AM05 run on rutile GeO2 [P42/mnm, #136], (110)-oriented surface, 12.5 Å thick film finished: ionization energy = 7.7 eV
PBEsol run on orthorhombic FeNiB2 [Amm2, #38], (010)-oriented surface, 5.7 Å thick film finished: magnetization M = 0.2 μ_B/atom
MACE-MPA-0 (machine-learned potential) run on monoclinic ordered CoGe0.5Si0.5 [P21, #4] finished: cell volume per atom = 12 Å³/atom
r2SCAN run on rhombohedral NaTaN2 [R-3m, #166] finished: cell volume per atom = 12 Å³/atom
PBE run on orthorhombic ordered K0.5Na0.5Ta0.5Nb0.5O3 [Pmm2, #25] finished: heat of formation = -2.6 eV atom⁻¹
PBEsol run on tetragonal RuCuAl4 [I422, #97], (100)-oriented surface, 12.0 Å thick film (remark: doubtful: it includes the strain energy of another functional's geometry) finished: specific surface energy = 1.8 J/m²
PBEsol run on CoSbS [P213], neutral S-on-Sb antisite, 24-atom cell, from the pure elements finished: formation enthalpy = 0.4 eV
LDA run on rhombohedral PbBi2ZrO6 [R3, #146], neutral antisite Pb on the Bi sublattice (site 2 of 2), 30-atom supercell finished: average outward relaxation of the first-neighbor shell around the defect = 0.136 angstrom, maximum displacement of a host atom from its unrelaxed position = 0.264 angstrom